DFT results

[DFT (LDA)] In9Sn2Bi (P4/mmm, no. 123), neutral C interstitial, 24-site supercell: N(E) within ~0.4 eV of E_F = 0.477 states/eV per atom
[r2SCAN+SOC] Pd8InGa2 (Immm), (001) surface, 18.2 Å film (remark: doubtful: it includes the strain energy of another functional's geometry): surface energy γ = 1.52 J/m²
[DFT (r2SCAN)] V2W (Fd-3m, no. 227): N(E) within ~0.4 eV of E_F = 0.607 states/eV per atom
[DFT (PBEsol)] YPt2Al3 (P-3m1, no. 164) (remark: doubtful): N(E) within ~0.4 eV of E_F = 0.380 states/eV per atom
[PET-OMat-S (machine-learned potential)] SrPd2In (P63/mmc): formation energy = -0.65 eV atom⁻¹
[hybrid DFT (HSE06)] marrite (AgPbAsS3), I at the S position (3-fold site), 1 out of 12: theoretical E_LUMO − E_HOMO = 0.000 eV
[hybrid DFT (HSE06)] RbLiGeF6(11-20) surface (P312, no. 149), thickness t = 10.4 Å: theoretical smallest direct gap = 5.697 eV
[M05] Sc3GaO6 (R-3), Ge substituting for Ga (site 1 of 2), 1 in 4 (remark: doubtful): total magnetization of the cell = 0.000 Bohr magnetons, maximum atom-resolved spin moment = 0.000 Bohr magnetons
[DFT (r2SCAN)] SrLa4Se5(100) surface (I4/mmm, no. 139), thickness t = 8.5 Å: electron work function = 2.24 eV
[hybrid DFT (HSE06)] Mn2GeO4 (Pbam) (remark: not the ground state): average volume per atom = 10.3 A^3/atom
[DFT (r2SCAN)] TiVO3 (P1, no. 1) (remark: not the ground state): lattice constant a = 5.055 angstrom, b lattice parameter = 5.475 angstrom, c = 7.457 angstrom
[DFT (LDA)] Si6C5Ge (C222), P substituting for C (site 3 of 3), 1 in 20: theoretical E_LUMO − E_HOMO = 0.000 eV
[HSEsol] Sc2RuAgC (P4/mmm), Si substituting for C, 1 in 6: N(E) within ~0.4 eV of E_F = 0.429 states/eV per atom
[DFT (PBEsol)] BaTiNiP2 (I-4m2, no. 119), neutral Ni-on-Ti antisite defect, 25-site supercell (remark: doubtful): total magnetization of the cell = 0.295 Bohr magnetons, maximum atom-resolved spin moment = 0.052 Bohr magnetons
[DFT (LDA)] Ga2AlBAs4 (Cm), (010) surface, 5.7 Å film: electron affinity χ = 5.15 eV
[hybrid DFT (HSE06)] In3BAs2Sb2(010) surface (Cm, no. 8), thickness t = 4.2 Å: theoretical smallest direct gap = 2.057 eV
[DFT (r2SCAN)] TaW6 (R-3), (10-10) surface, 10.3 Å film: N(E) within ~0.2 eV of E_F = 0.632 states/eV per atom
[PET-OMAD-S (machine-learned potential)] Mg3CTe (Pm-3m): average volume per atom = 17.8 A^3/atom
[MACE-MPA-0 (machine-learned potential)] scheelite-type SrZnF4(001) surface, thickness t = 8.7 Å: surface energy γ = 0.43 J/m²
[r2SCAN+D3(BJ)] 3R-CuAlO2(11-20) surface, thickness t = 5.7 Å: ionization potential (IP) = 4.69 eV
[DFT (PBEsol)] VFe2Pt2(110) surface (C2/m, no. 12), thickness t = 9.5 Å (remark: doubtful): electron work function = 4.87 eV
[DFT (r2SCAN)] MgCd2Se3 (Cm, no. 8), P at the Se position (site 2 of 6), 1 out of 12 (remark: doubtful: the moment doesn't fit the electron count, so bands are partly filled on this k-mesh): theoretical largest eigenvalue gap in the neighborhood of the Fermi level = 1.289 eV, theoretical E_LUMO − E_HOMO = 0.000 eV
[DFT (r2SCAN)] Fe2PtNi(100) surface (I4/mmm, no. 139), thickness t = 5.5 Å: magnetic moment per atom = 1.87 μB/atom
[EAM (force field)] Fe2Co3Ni2 (R3m, no. 160) (remark: without LO-TO splitting): highest phonon wavenumber at q = 0 (without LO–TO splitting) = 299 cm-1